DFT results

Task: estimate the RPBE result for Mg substituting for Al at the Σ5 (310)[001] symmetric tilt grain boundary in CsCl-type NiAl (1.29 solute atoms per nm²) (remark: not checked against measurements).
Answer: most-stable-site segregation energy, bulk NiAl same-site reference, negative when bound -0.37 eV